DFT results

DFT-HSE06 predicts that a sheet of HfZrSe4 (+3% uniaxial strain along a shortest lattice vector, other dimensions held) has an electron affinity of 4.88 eV.
DFT-PBE predicts that a freestanding sheet of Bi5S9Sb has an electron affinity of 5.30 eV.